Within r2SCAN+U, LuCuO3 (Pna2_1) is found to have a ΔEf of -2.26 eV/atom.
Cs23Ba3GdNi4F48 (P1) was studied in r2SCAN+U, where its ΔEf equals -2.86 eV/atom.
Within r2SCAN+rVV10, NaZnBi (P6_3mc) is found to have a ΔEf of -0.28 eV/atom.
LaHfFe2 (I4/mmm) was studied in r²SCAN, where its ΔEf equals 0.07 eV/atom.